CsSrBi (P4/nmm, no. 129), under 1 GPa pressure | HSE06 (remark: doubtful) | hole mass (harmonic mean over directions) 0.963 m_e